the Ac-Au compound AcAu (Cmcm) was studied in linear response in PBEsol, where its electron-phonon coupling λ equals 0.35.